DFT results

Heusler Mn2VGa in Fm-3m was studied in B3LYP, where its magnetic moment equals 1.25 μB per atom. As measured, it has a saturation moment per atom of 0.47 μB (L21, at 4.2 or 5 K).